DFT results

r2SCAN run on interstitial F at the coincidence interface of tetragonal MoSi2(110) with bcc Ta(110), one solute per 1.06 nm² of interface, lattice-matched at 3:7 surface cells with a 24.7° twist, mismatch strain of 1.4% and -3.1% taken up by Ta (remark: not checked against measurements; an idealized interface, with no sites tried inside the Ta) finished: minimum segregation energy over all sites, referenced to an interstitial site in bulk MoSi2 (negative = attractive) = -4.12 eV
PBEsol run on B (interstitial) at the MoSi2(110)∥SiC(111) coincidence interface (tetragonal MoSi2, Si-terminated 3C-SiC), Γ = 1/0.71 atoms/nm², 4:9 interface supercell, twisted by 0.1°, SiC lattice strained -2% and -2.3% (remark: not checked against measurements; an idealized interface, with no sites tried inside the SiC) finished: minimum segregation energy over all sites, referenced to an interstitial site in bulk MoSi2 (negative = attractive) = -1.35 eV